{"compound": "amorphous indium gallium oxide with an atomic In:Ga ratio of 2:1", "system": "O atom (bonded to 3 In and 1 Ga; 3.67 Å from the defect) at an O vacancy holding one H (charge +1; as H on metal; the missing O was bonded to 4 In; nearest metals In at 2.2 Å, In at 2.2 Å, In at 2.4 Å, In at 2.6 Å and In at 3.6 Å)", "method": "r2SCAN meta-GGA", "remark": "such values missed their lab check; a learned potential made the glass", "oxygen-17 quadrupolar coupling C_Q [MHz]": -1.44, "electric-field-gradient (EFG) asymmetry η": 0.44}
{"compound": "rhenium cluster (n = 5) on a monolayer WS2 support", "system": "minimum-energy configuration found, non-reacted with the surface", "method": "DFT (PBEsol)", "remark": "the same calculation in r2SCAN+rVV10 missed its lab check; the intact adatom is only metastable", "−E_form per atom of the adsorbed cluster, relative to isolated adatoms (positive = stable) [eV]": 3.30}